Computed values

α-Al$_{2}$O$_{3}$ [R$\bar{3}$c], Zr–Ca complex (ZrAl–CaAl), charge -1, spin 1/2, about C3 symmetry, nucleus: Zr with 6 O at 2.07 to 2.14 Å, part of the defect and with the most spin
functional: DD-PBE0 on HSE06 geometries
net spin on the atom (in its Voronoi cell): 0.679 electrons

C-alloyed anatase TiO$_{2}$ with 1 C on the Ti sublattice per 16 formula units, fully relaxed, space group P1
functional: r2SCAN+rVV10
remark: not checked against measurements
share of O in the valence band edge: 0.96
share of Ti in the conduction band edge: 0.97

hexagonal La2O3 [P-3m1], C on La's site, net spin 0 μB at charge -1 and 1 μB at charge -2, in a metastable form at charge -1
functional: HISS
remark: it has rearranged away from the named sites; one charge is never the lowest (negative U); the same atoms are lower as another defect; the host also self-traps holes; such barriers missed their lab check, and real ones can be far lower
classical capture barrier from the configuration-coordinate curves (hole capture at charge -2): 2.21 eV

CN$_{4}$Si$_{2}$ [Aea2], Co-for-C substitution (CoC), atoms exchanged with reservoirs of the pure elements
functional: HSE06 hybrid DFT
remark: a hybrid suits this metal reservoir poorly; not checked against measurements
formation energy with Fermi level in mid gap: 4.28 eV
most stable charge with Fermi level in mid gap: -1 e
formation energy with Fermi level at valence band top (charge +1): 3.46 eV
formation energy with Fermi level at valence band top (charge 0): 4.34 eV
formation energy with Fermi level at valence band top (charge -1): 7.17 eV
formation energy with Fermi level at valence band top (charge -2): 10.26 eV

protolytic elimination of CH$_{3}$CHCH$_{2}$ from Mo(CH$_{2}$CHCH$_{2}$)$_{4}$ + N$_{2}$H$_{4}$ to form Mo(CH$_{2}$CHCH$_{2}$)$_{3}$(NH$_{2}$NH) in the gas phase
functional: ωB97M-V//ωB97X-D3(BJ)
remark: this method missed its lab check on activation energies
activation enthalpy at 298 K (from separated reactants, singlet path): 98.5 kJ/mol

B4 OZn, Bi-for-Zn substitution (BiZn), total magnetic moment 0 μB for q = +3 and 1 μB for q = +2
functional: DD-r2SCAN
remark: such values missed their lab check
vertical emission energy if radiative (electron capture at charge +3): 1.65 eV
vertical photoionization energy (hole release from charge +3): 1.70 eV

bare GaAs(110), etch step *GaCl + HCl(g) → *GaCl-Cl + H (on 1 As), where Cl is shared with Ga (HCl splitting its H-Cl bond; once the site has reacted with 1 HCl), 1.35 nm² cell
functional: r2SCAN+rVV10
remark: not checked against measurements; a barrierless path may exist; a higher saddle may lie on the way; a lower path may exist; the molecule first splits at other atoms; the saddle covers only a later part of the step
activation barrier (from the start of the path): 1.03 eV
transition-state energy (relative to the separated reactants): -0.21 eV

second transition state in the aqueous oxidation of the Si-Si bond of SiF3-Si(GeH3)3 (a cluster model of SiGe) by HO2⁻, 3 further explicit waters, etchant at 1 mol/L, multistep oxidation; at this point: Si-O forms, Si-Si breaks, O-O breaks and H transfer
functional: B3LYP-D4/C-PCM
Si-Si distance (bond to the leaving group): 2.478 Å
magnitude of the imaginary frequency: 418 cm-1

N on Si's site with added H near the interface of HfO2 on Si(001), 1.8 Å into the Si from interface 1, the upper (001) face of Si against HfO2
functional: HISS
remark: one site in one model; includes a wider rearrangement of the stack; the passivant doesn't stay bonded at the defect; not checked against measurements
binding energy (positive if bound) relative to a free H atom (charge +1 before and after): 1.64 eV
binding energy (positive if bound) relative to a free H atom (charge -1 before and after): 1.80 eV

ABC-type Hf(N(CH$_{3}$)$_{2}$)4/SiH$_{4}$/H$_{2}$ thermal ALD process for HfSi on Si-terminated HfSi(210) (axes b < c < a), doses: 10 Pa for 2 s then 100 Pa for 10 s then 100 Pa for 10 s, with 5 s purges
functional: a mean-field microkinetic model on RPBE//rev-vdW-DF2 (worse than guessing on published processes)
remark: this model missed its lab check; growth from the precursor alone may be false; the model has no sink for the precursor's carbon, so any that stays limits growth; saturation is unsure, as dense layers rebuild the surface; no growth of HfSi; that may be false, as this functional puts deposition too far uphill
net Hf growth per cycle (400 °C): 0.00 atoms/nm²
net Si growth per cycle (400 °C): 0.00 atoms/nm²

Al$_{2}$Pt [Fm$\bar{3}$m], CaF2 prototype, tensile axis ∥ [111], constant hydrostatic P = 8 GPa, other σ$_{ij}$ relaxed, σ = ε = 0 under pressure alone
functional: r2SCAN meta-GGA
remark: past the first instability in r2SCAN
strain enthalpy (at 10% tensile strain): 59.8 meV/atom
strain enthalpy (at 12.5% tensile strain): 88.4 meV/atom
strain enthalpy (at 15% tensile strain): 120.4 meV/atom
strain enthalpy (at 17.5% tensile strain): 156.4 meV/atom
strain enthalpy (at 18.8% tensile strain): 175.4 meV/atom
strain enthalpy (at 20% tensile strain): 194.6 meV/atom

AlRu [Pm$\bar{3}$m], under uniaxial tension along [210], all other stress components relaxed
functional: r2SCAN meta-GGA
remark: past the first instability in r2SCAN
distance between the Ru-Ru neighbours that the load stretches most (at 22.5% tensile strain): 3.706 Å

gaseous P(NMe2)2, name: bis(dimethylamido)phosphorus
functional: binary-encounter-Bethe (BEB) theory on G0W0 levels//ωB97X-D3(BJ)
remark: not checked against measurements
total electron-impact ionization cross section at 50 eV: 20.5 Å²
total electron-impact ionization cross section at 70 eV: 21.4 Å²
total electron-impact ionization cross section at 100 eV: 20.6 Å²
total electron-impact ionization cross section at 200 eV: 16.0 Å²
total electron-impact ionization cross section at 500 eV: 9.28 Å²
total electron-impact ionization cross section at 1000 eV: 5.59 Å²

bixbyite In$_{2}$O$_{3}$ [Ia$\bar{3}$], O–Hf complex ($\mathrm{O_{i}}$–$\mathrm{Hf_{In}}$), most stable geometry for each charge state
functional: DD-r2SCAN
remark: the pair may not be bound; not checked against measurements
transition level above valence band (+2/+1): 0.65 eV
pressure coefficient of the transition level's height above the valence band (+2/+1): -19 meV/GPa
pressure coefficient of the transition level's depth below the conduction band (+2/+1): 54 meV/GPa

zinc-blende InP [F$\bar{4}$3m], H–Si complex ($\mathrm{H_{i}}$–$\mathrm{Si_{In}}$), most stable geometry for each charge state
functional: r2SCAN meta-GGA
remark: the pair may not be bound
transition level above valence band (+2/0): 0.49 eV
pressure coefficient of the transition level's height above the valence band (+2/0): -43 meV/GPa
pressure coefficient of the transition level's depth below the conduction band (+2/0): 128 meV/GPa

NiSi [Pnma], $\mathrm{Br_{i}}$ diffusion, in its stable configuration Br displaces Si and occupies its site, along [010], where diffusion is fastest, HBr and H$_{2}$ partial pressures of 1 bar each, dilute limit assumed, compound formation neglected
functional: RPBE + harmonic transition-state theory on rescaled r2SCAN geometries and vibrations
remark: not checked against measurements; the small cell strains the interstitial, raising its energy; the small cell strains the saddle, raising its energy; one saddle of the network is mostly a move of host atoms, with an assumed prefactor; reaching this path from the most stable site may cost more
log10 of the permeability in atoms/(m s) (100 °C): -86.6
log10 of the permeability in atoms/(m s) (400 °C): -40.4
log10 of the permeability in atoms/(m s) (800 °C): -19.0

rutile O$_{2}$Ti, Pt-for-Ti substitution (PtTi), charge 0, atom: Ti with 6 O at 1.93 to 1.98 Å, 3.6 Å from the defect
functional: r2SCAN ΔSCF
remark: such values missed their lab check, which had only other elements
core-level Ti 2p binding-energy shift (relative to the perfect crystal): -0.09 eV
initial-state part of the Ti 2p shift (relative to the perfect crystal): -0.07 eV
final-state (screening) part of the Ti 2p shift (relative to the perfect crystal): -0.02 eV

hexagonal SiC (4H, P6₃mc) with 1.3×10²¹ Mn atoms/cm³ occupying 2.78% of the Si positions, periodic array of neutral dopants, site beside 4 C (quasi-cubic), at the undoped r2SCAN lattice, site symmetry 3m
functional: r2SCAN meta-GGA
remark: not checked against measurements; another form is close in energy, and other methods may prefer it
mean nearest-neighbor distance of Mn: 1.965 Å
shortest nearest-neighbor distance of Mn: 1.963 Å
longest nearest-neighbor distance of Mn: 1.965 Å
displacement of Mn from the lattice site: 0.03 Å
magnetic moment per dopant: 3 μB
mean nearest-neighbor distance of the replaced atom in the undoped host: 1.885 Å

fluorinated monoclinic ZrO$_{2}$($\bar{1}$11) surface at a F coverage of 18.0 nm⁻², reaction ZrBr2* + F* + SiBr4(g) → ZrBr3* + SiFBr3(g) at a top Zr atom (originally bonded to 6 F; already out on the surface, 6.4 Å from its lattice site), for a reconstructed variant of the surface, lateral cell area 1.33 nm²
functional: RPBE//r2SCAN+rVV10
remark: not checked against measurements; the surface has many rebuilt forms, and lower ones may exist; the surface is metastable, as it has a lower form
reaction energy of the ligand's uptake: -0.11 eV

wurtzite GaN, P–Li complex (PN–LiGa), charge +1, spin 1/2, about C1 symmetry, nucleus: Ga with 3 N at 1.92 to 1.95 Å and 1 P at 2.33 Å, 2.33 Å from the atom with the most spin, mean of 2 alike
functional: HSE06 hybrid DFT
remark: this charge is never the stable one
quadrupole coupling eQVzz/h of ⁶⁹Ga: 25.1 MHz
field-gradient asymmetry η: 0.33
net spin on the atom (in its Voronoi cell): 0.031 electrons
net s spin on the atom (in its PAW sphere): 0.001 electrons
net p spin on the atom (in its PAW sphere): 0.013 electrons
net d spin on the atom (in its PAW sphere): 0.007 electrons

(0001) face of bare rhenium, ordered monolayer of the carboxylic acid C13H26O2 (R-COOH → RCOO* + ½ H2, R = dodecyl), packing density 4.36 molecules/nm², 2 per supercell
functional: rev-vdW-DF2
remark: this kind of calculation missed its lab check; such changes were mostly too negative
change in work function on coating: -1.73 eV

Si$_{3}$Ge in the P-4m2 structure with 0.521% substitution of Si by C (1.9×10²⁰ cm⁻³), ordered alloy, periodic neutral dopants, site beside 4 Si, r2SCAN lattice of the undoped material, site symmetry -42m, SOC not included
functional: r2SCAN meta-GGA
remark: not checked against measurements
theoretical band gap of the undoped host: 0.553 eV

amorphous indium-gallium oxide (3:1 In:Ga), In atom (neighbours O at 2.04, 2.15, 2.17, 2.21 and 2.27 Å; nearest metal Ga at 2.97 Å; 2.4 Å from the defect) at an O vacancy (charge +2; the missing O was bonded to 2 In and 1 Ga; nearest metals In at 2.3 Å, Ga at 2.3 Å, In at 2.4 Å, Ga at 3.2 Å and In at 3.4 Å)
functional: r2SCAN meta-GGA
remark: not checked against measurements; a learned potential made the glass; includes a lasting rearrangement of the glass; without the cell's charged background, about 0.2 eV higher per unit of positive charge; with the core hole its sign may differ
initial-state In 1s binding-energy shift (relative to its element's mean in the defect-free film): 0.69 eV
initial-state In 1s binding-energy shift (relative to the same atom without the defect): 0.59 eV

gas-phase dissociative ionization e⁻ + SiF3(hmds) → SiF2(hmds)⁺ (rearranged) + F + 2 e⁻, hmds: bis(trimethylsilyl)amido
functional: PBE0-D3(BJ)//ωB97X-D3(BJ)
remark: not checked against measurements
thermochemical threshold energy at 0 K: 12.20 eV